1. H interstitial in the interfacial region of HfO₂ on In-terminated (001) InAs, 2.1 Å into the InAs from interface 1, the upper cation-terminated (001) face of InAs against HfO2, bonded to 1 As at charge +1, bonded to 1 In at charge -1: r²SCAN (remark: one site in one model; one charge is only metastable; the same calculation in HSE06 missed its lab check) (+1/0) charge transition level above the VBM of InAs 0.87 eV, (+1/-1) charge transition level above the VBM of InAs 0.77 eV, (0/-1) charge transition level above the VBM of InAs 0.66 eV